DFT results

We ran HSE06 on r2SCAN geometries on an O atom (bonded to 2 In and 2 Zn; 2.70 Å from the defect) at an O vacancy holding one H (charge -1; as H on metal; the missing O was bonded to 2 In and 1 Ga; nearest metals In at 1.6 Å, In at 2.0 Å, In at 2.9 Å, In at 3.5 Å and Ga at 3.5 Å) in a-InGaZnO4 at a low density of 5.24 g/cm³ (remark: such values missed their lab check; a learned potential made the glass; metals trap two of the electrons, and in HSE06 such forms are almost never as stable as charge +1) and found that its C_Q(¹⁷O) is -2.48 MHz.